DFT (PBEsol) predicts that AlGaN2 [I-42d, No. 122] (remark: without LO-TO splitting) has a highest optical phonon frequency at Γ of 712 cm-1. PET-OMat-S (machine-learned potential) predicts that Hg5Mg3S6Se2 [P3m1, No. 156] has an E_form of -0.58 eV/atom.